Computed values

The (0001) surface of Zr7C6O2 (P-3m1) was studied in DFT-r2SCAN, where its surface energy γ equals 0.03 J m⁻². Within DFT (LDA), the (11-22) surface of Ni6GeP2 (P-62c) (no spin) is found to have a surface energy γ of 1.46 J m⁻².